{"formula": "V3B2", "sg": "P4/mbm", "xc": "MS1", "D(E) averaged from about 0.2 eV below to about 0.2 eV above EF [states/eV per atom]": 0.324}
{"formula": "MnCu8", "sg": "I4/mmm", "xc": "rev-vdW-DF2", "remark": "not the ground state", "D(E) averaged from about 0.2 eV below to about 0.2 eV above EF [states/eV per atom]": 0.455, "spin polarisation in the vicinity of the Fermi level [%]": -40.66, "largest atomic spin magnetic moment [μB]": 3.526}
{"formula": "Sr2Au3Ge", "sg": "R-3m", "xc": "vdW-DF-cx", "D(E) averaged from about 0.2 eV below to about 0.2 eV above EF [states/eV per atom]": 0.402}
{"formula": "Y2PBi", "sg": "P4/nmm", "xc": "LDA", "D(E) averaged from about 0.2 eV below to about 0.2 eV above EF [states/eV per atom]": 0.235}
{"formula": "ordered TiIn0.5Ga0.5", "sg": "P4/mmm", "xc": "HSEsol", "D(E) averaged from about 0.2 eV below to about 0.2 eV above EF [states/eV per atom]": 0.492, "average band velocity magnitude at EF [10⁵ m/s]": 4.302}
{"formula": "MgSc2InN", "sg": "P4/mmm", "xc": "HSE06", "D(E) averaged from about 0.2 eV below to about 0.2 eV above EF [states/eV per atom]": 0.087}
{"formula": "MnCoNiTl", "sg": "F-43m", "case": "at the lattice parameters of MnCoNiSn", "xc": "SCAN", "D(E) averaged from about 0.2 eV below to about 0.2 eV above EF [states/eV per atom]": 0.358, "average band velocity magnitude at EF [10⁵ m/s]": 6.618, "spin polarisation in the vicinity of the Fermi level [%]": 7.67, "largest atomic spin magnetic moment [μB]": 3.765}
{"formula": "Co8Sn", "sg": "I4/mmm", "xc": "HSE03", "D(E) averaged from about 0.2 eV below to about 0.2 eV above EF [states/eV per atom]": 0.446, "spin polarisation in the vicinity of the Fermi level [%]": -39.83, "largest atomic spin magnetic moment [μB]": 1.943}
{"formula": "Mg2Si3", "sg": "Pnnm", "xc": "optB88-vdW", "remark": "doubtful", "D(E) averaged from about 0.2 eV below to about 0.2 eV above EF [states/eV per atom]": 0.455}
{"formula": "Zr3Mo2", "sg": "R-3m", "case": "on the lattice of Ti3Mo2", "xc": "r²SCAN", "D(E) averaged from about 0.2 eV below to about 0.2 eV above EF [states/eV per atom]": 0.990, "directionally averaged bare plasma frequency [eV]": 5.671, "intraband plasma energy for polarisation parallel to the c axis [eV]": 6.702, "direction-averaged ρλ [10⁻¹⁶ Ω m²]": 7.716, "basal-plane ρλ [10⁻¹⁶ Ω m²]": 8.949, "c-axis resistivity–mean free path product [10⁻¹⁶ Ω m²]": 6.049}
{"formula": "rocksalt TiN", "case": "under +2.4% shear between [001] and [110]", "xc": "HSE06", "D(E) averaged from about 0.2 eV below to about 0.2 eV above EF [states/eV per atom]": 0.328, "average band velocity magnitude at EF [10⁵ m/s]": 9.042}
{"formula": "TiWVC3", "sg": "P3m1", "case": "+1% biaxial strain parallel to (10-10), zero out-of-plane strain", "xc": "rev-vdW-DF2", "D(E) averaged from about 0.2 eV below to about 0.2 eV above EF [states/eV per atom]": 0.494}